HSE06 hybrid DFT run on Ni2CuIn (space group I4/mmm) finished: density of states within about 0.2 eV of the Fermi level = 0.237 states/eV per atom, mean Fermi velocity = 10.01 10⁵ m/s
r2SCAN meta-GGA run on Hf2MoCu (space group Fm-3m), lattice parameters set to Hf2MoPd values finished: density of states within about 0.2 eV of the Fermi level = 0.675 states/eV per atom, mean Fermi velocity = 4.249 10⁵ m/s